H interstitial at the Σ5 (210)/[001] symmetric tilt GB in NiSi<sub>2</sub> (fluorite structure), A = 1.30 nm² per solute
functional: GGA-PBEsol
remark: not checked against measurements
segregation energy from an interstitial site in bulk NiSi2 (negative if bound) (most stable site): -1.14 eV